[HSE06] As dangling bond (backed by one As, one Ga and one In) with O in place of the As near the interface of Al2O3 on As-terminated In0.5Ga0.5As(001), 0.9 Å into the In0.5Ga0.5As from interface 1, the upper As-terminated (001) face of In0.5Ga0.5As against Al2O3 (remark: one site in one model; one charge is only metastable; this method missed its lab check): defect transition level (+1/0) above EV of In0.5Ga0.5As = -0.08 eV